Calculated properties

* tetragonal Sm2MoSiO8 (I-4): r²SCAN high-frequency dielectric constant 4.29, lowest optical phonon frequency 80 cm-1, maximum phonon frequency ω_max at Γ (with NAC) 942 cm-1, negative-permittivity bandwidth in the 770–1250 cm⁻¹ range 104 cm-1
* rhombohedral Rb3Au3As2 (R-3m): r²SCAN high-frequency dielectric constant 7.32